RuGeSi (space group P4/nmm), (001) surface, 21.5 Å film
functional: DFT (r2SCAN)
theoretical band gap: 0.00 eV

Ca2TaPt3Ge4 (space group C222), Al substituting for Ge (site 3 of 3), 1 in 12
functional: optB88-vdW
D(E) averaged from about 0.4 eV below to about 0.4 eV above E_F: 0.458 states/eV per atom

TlPdY (space group P31m), In substitutional on Tl, 1 in every 9 substituted
functional: DFT (PBEsol)
energy of substitution: -0.44 eV

SnCa₂Ba (space group Cmcm), (001) facet, 13.5 Å slab
functional: hybrid DFT (HSE06)
workfunction: 2.42 eV